* Ag₂In in P6₃/mmc, #194: PBE formation enthalpy 0.0 eV/atom
* CdPbS2 in Pmmn: vdW-DF-cx (remark: doubtful: it includes the strain energy of another functional's geometry) formation enthalpy -0.6 eV/atom
* TaNSe in P21/c: PBE formation enthalpy -0.8 eV/atom
* HfMoS3Te in P3m1: LDA formation enthalpy -1.0 eV/atom
* Mo₂Ir in Fm3̄m, #225: LDA formation enthalpy 0.6 eV/atom
* Ag₃Au₃Sn₂ in Pm, #6: PET-OMat-S (machine-learned potential) formation enthalpy -0.1 eV/atom
* Hf₃Zn in Pmm2, #25: PBEsol formation enthalpy 0.0 eV/atom
* YBaCuFeO₅ in P4mm, #99: PBE (remark: doubtful: it includes the strain energy of another functional's geometry) formation enthalpy -2.1 eV/atom
* K₄Pd₃AuPb₄ in C222, #21: PBE (remark: doubtful: it includes the strain energy of another functional's geometry) formation enthalpy -0.2 eV/atom
* Ge₂SbGaSe₅ in P3m1, #156: vdW-DF-C09 formation enthalpy -0.3 eV/atom
* LuSbN2F2 in P-4m2: PBE formation enthalpy -1.6 eV/atom
* cubic perovskite BaGeO₃, relaxed from C2/m: PBEsol formation enthalpy -2.3 eV/atom
* Cd2AsI in P-6m2: LDA formation enthalpy -0.2 eV/atom
* La2Co3AuSi4 in P-4m2: LDA formation enthalpy -0.7 eV/atom
* β1-NiZn in P4/mmm: SevenNet-l3i5 (machine-learned potential) formation enthalpy -0.3 eV/atom
* Mn₄Co₄PbSi₃ in Pm, #6: PBE formation enthalpy -0.2 eV/atom